Simulation summary

With LAK on r²SCAN geometries, we obtain for an In atom (bonded to 6 O; 3.14 Å from the defect) at interstitial H (charge +1; as a hydroxyl; nearest metals Ga at 2.3 Å, Zn at 2.6 Å, Zn at 2.7 Å, Ga at 2.9 Å and In at 3.1 Å) in low-density amorphous InGaZnO$_4$ (5.53 g/cm³) (remark: such values missed their lab check, which had only other elements; a learned potential made the glass) a C_Q(¹¹⁵In) of 242 MHz.